Calculated properties

| Crystal | Symmetry | System | Functional | Remark | Result |
|---|---|---|---|---|---|
| geikielite (magnesium titanate) | - | substitutional chromium impurity at the magnesium site, 1 in 14 | BEEF-vdW | - | calculated gap between filled and empty levels 0.000 eV |
| ScBi₂InO₆ | R3 | substitutional tin impurity at the bismuth site (site 2 of 2), 1 in 8 | r²SCAN+rVV10 | - | calculated gap between filled and empty levels 0.688 eV |
| MgMo₃S₄ | P1̄ | substitutional calcium impurity at the magnesium site, 1 in 4 | GFN1-xTB (tight binding) | doubtful: it relaxed to a cell whose proportions differ from the given one's by over 8% | calculated gap between filled and empty levels 0.138 eV |
| SnSb₂Te₄ | R3̄m | - | r²SCAN+SOC | - | calculated gap between filled and empty levels 0.057 eV |
| TiSn₃S₅Se₃ | Pm | substitutional niobium impurity at the titanium site, 1 in 4 | r²SCAN+D3(BJ) | - | calculated gap between filled and empty levels 0.000 eV |
| InAlAsSb | P3m1 | substitutional lead impurity at the indium site (next to 1 As and 3 Sb), 1 in 8 | r²SCAN | - | calculated gap between filled and empty levels 0.000 eV |
| wurtzite indium arsenide | - | substitutional germanium impurity at the indium site, 1 in 18 | HSE06 | - | calculated gap between filled and empty levels 0.000 eV |
| In2Ga5As2Sb5 | Imm2 | Te substituting for As, 1 in 4 | r²SCAN | - | calculated gap between filled and empty levels 0.000 eV |
| Ge₇Si | Pm | - | LDA | - | calculated gap between filled and empty levels 0.000 eV |
| Ba2VO4 | P21/c | Cl substituting for O (site 3 of 4), 1 in 16 | HSE06 | - | calculated gap between filled and empty levels 2.521 eV; net spin moment of the cell 5 μB; largest spin moment on one atom 1.381 μB |
| UCdO₄ | R3̄m | substitutional silver impurity at the cadmium site, 1 in 4 | HSE06 | - | calculated gap between filled and empty levels 1.833 eV; net spin moment of the cell 1 μB; largest spin moment on one atom 0.464 μB |
| orthorhombic perovskite scandium aluminate | - | substitutional manganese impurity at the scandium site, 1 in 8 | HSE06 | - | calculated gap between filled and empty levels 2.693 eV; net spin moment of the cell 4 μB; largest spin moment on one atom 3.827 μB |
| YGa₂AlN₄ | Pmm2 | neutral gallium vacancy, 32-atom cell | SOGGA | - | calculated gap between filled and empty levels 0.068 eV |
| InGa₃Sb₄ | P3m1 | neutral antisite gallium on the indium sublattice, 32-atom cell | GGA-PBEsol | - | calculated gap between filled and empty levels 0.000 eV |
| fergusonite yttrium niobate | C2/c | substitutional indium impurity at the niobium site, 1 in 4 | DSH | - | calculated gap between filled and empty levels 3.739 eV; net spin moment of the cell 2 μB; largest spin moment on one atom 0.752 μB |
| Y₂CI₂ | R3̄m | neutral antisite carbon on the iodine sublattice, 35-atom cell | LDA | - | calculated gap between filled and empty levels 0.000 eV |
| titanium disulfide | I4₁/amd | - | HSE06 | - | calculated gap between filled and empty levels 0.081 eV |
| HfPt4S2Se8 | P-3m1 | neutral Li interstitial, 45-atom cell | optB88-vdW | - | calculated gap between filled and empty levels 0.000 eV |
| Tl₃OAt | P6₃/mmc | neutral astatine self-interstitial, 30-atom cell | DD-r²SCANH | - | calculated gap between filled and empty levels 0.971 eV; net spin moment of the cell 1 μB; largest spin moment on one atom 0.317 μB |
| cubic barium disilicide | - | - | optPBE-vdW | - | calculated gap between filled and empty levels 0.072 eV |
| Ti₄SnTe₈ | R3̄m | neutral nitrogen in an interstitial position, 26-atom cell | HSE06 | - | calculated gap between filled and empty levels 0.055 eV; largest spin moment on one atom 0.946 μB |
| WMo₂Se₂Te₄ | P6̄m2 | neutral molybdenum vacancy, 36-atom cell | HSE06 | - | calculated gap between filled and empty levels 0.000 eV |
| CaPdF₄ | I4/mcm | - | HSE06 | - | calculated gap between filled and empty levels 3.394 eV |
| CdHg₄Zn₃Te₈ | Cm | substitutional gold impurity at the mercury site (site 1 of 4), 1 in 12 | LDA | - | calculated gap between filled and empty levels 0.000 eV |